Computed values

Crystal & Space group & System & Theory & Remark & Result \\
\hline
triclinic C$_{14}$H$_{12}$CoN$_2$O$_{10}$ & P-1 & - & PBEsol+DMFT & - & theoretical bandgap energy 1.73 eV \\
Cr3PtN & P-4m2 & - & r²SCAN & - & density of states N(E) averaged over approximately E$_F$ ± 0.4 eV 0.676 states/eV per atom; highest spin moment of any atom 2.637 μB \\
rhombohedral GeSi$_7$C$_2$ & R3m & under biaxial strain of -0.5% in the (11-20) plane & r²SCAN & - & strain component in the direction normal to (11-20) 0.279 % \\
orthorhombic Y$_2$Sc$_2$BiS$_3$ & Cmmm & - & BEEF-vdW & - & volume per atom 22.2 A^3/atom \\
tetragonal DyPtSb & I-4m2 & P = 3 GPa & PBEsol & - & relative volume change -2.711 % \\
tetragonal Cs$_2$GeCl$_2$At$_2$ & I4/mmm & - & PET-MAD-S 1.6 (machine-learned potential) & - & lowest q = 0 optical phonon frequency ν$_{opt}$ (minus sign if imaginary) -153.8 cm⁻¹ \\
monoclinic Sr$_2$Sc$_2$O$_5$ & C2/m & - & PBEsol & - & formation energy -3.24 eV atom⁻¹ \\
Rb2Sc2Bi2Te & I4/mmm & - & SCAN & - & density of states N(E) averaged over approximately E$_F$ ± 0.2 eV 0.272 states/eV per atom \\
tetragonal Sr$_2$Zn$_7$Al & P-4m2 & - & HSE06 & - & theoretical bandgap energy 0.00 eV \\
monoclinic HfTaSeTe$_3$ & Pm & under biaxial strain of +1% in the (001) plane & rVV10 & - & density of states N(E) averaged over approximately E$_F$ ± 0.2 eV 0.510 states/eV per atom; strain-induced change in total energy 1.798 meV per atom; half-trace of the in-plane stress tensor (compression negative) 0.937 GPa \\
Ta2Zn3Al3 & Pmmm & on the lattice of Hf2Zn3Al3 & r²SCAN & - & density of states N(E) averaged over approximately E$_F$ ± 0.2 eV 0.318 states/eV per atom \\
triclinic La$_4$AlGa$_3$O$_{12}$ & P-1 & - & r²SCAN & - & θ$_D$ from the mean sound velocity 525.9 K \\
double perovskite Sr2AlTaO6 & Fm-3m & - & DD-r2SCANH & - & strong-absorption edge at α = 10 × 10⁴ cm⁻¹ 6.795 eV; reflectivity at 589 nm 10.11 %; n(589 nm) 1.932; optical constant k at λ = 589 nm 0.000; n(193 nm) 2.463; optical constant k at λ = 193 nm 0.023 \\
trigonal TiMoReS$_6$ & P3m1 & lattice fixed to that of TiMoReSe$_6$ & r2SCAN+rVV10 & doubtful & magnetic moment 0.05 μ_B/atom \\
MoSeTe & Pm & -1.5% biaxial strain in the (001) plane & revTPSS & - & density of states N(E) averaged over approximately E$_F$ ± 0.4 eV 0.303 states/eV per atom \\
monoclinic PNO$_2$F$_6$ & C2/m & P = 1 GPa & QSGW & - & theoretical smallest valence-to-conduction band gap at the same k-point 11.47 eV \\
rhombohedral CaNiF$_6$ & R-3 & under biaxial strain of +3.6% in the (11-20) plane & PBEsol & - & theoretical smallest valence-to-conduction band gap at the same k-point 1.436 eV \\
tetragonal Mn$_2$IrZn$_2$PtAl$_2$ & P-4m2 & - & HSE06 & - & magnetic moment 1.02 μ_B/atom \\
tetragonal ScAl$_2$Ga$_2$N$_5$ & I-4m2 & - & PBEsol & - & volume per atom 11.5 A^3/atom \\
tetragonal NbMo$_2$O$_6$ & P4$_2$/mnm & - & LDA & - & density of states N(E) averaged over approximately E$_F$ ± 0.4 eV 0.372 states/eV per atom \\
tetragonal chlorine & I4/mmm & - & rVV10 & - & density of states N(E) averaged over approximately E$_F$ ± 0.2 eV 0.462 states/eV per atom; average electron speed at the Fermi level 11.00 10⁵ m/s \\
CdI2-type tin diselenide & - & - & LDA (VWN) & doubtful: it includes the strain energy of another functional's geometry & total-energy difference E − E_I4/mcm -105.8 meV per atom \\
orthorhombic V$_3$PtB$_4$ & Pmmm & under biaxial strain of +3% in the (001) plane & PET-OMAD-S (machine-learned potential) & - & volume per atom 9.6 A^3/atom \\
monoclinic Hf$_3$Zr$_2$CrN$_6$ & P2/m & - & PBEsol & - & theoretical bandgap energy 0.00 eV \\